amorphous SiO2 slab bearing 4.1 OH per square nanometer of surface, band of the N-C stretch of CH2 bonded to C and N (mixed with the N-C stretch of CH3 bonded to N; the higher in wavenumber of 2 such; one mode per cell) at the reacting site before the step (O)2Hf(NEtMe)2* + H2O → (O)2Hf(NEtMe)(OH)* + HNEtMe (earlier: Hf(NEtMe)4 binds at O-H and loses NEtMe as HNEtMe, then the grafted group loses NEtMe as HNEtMe to another O-H), computational cell 1.5 nm² in area
functional: PBEsol
remark: such values missed their lab check in r2SCAN+rVV10; one small patch, and a learned potential made the glass
harmonic frequency: 1161 cm^-1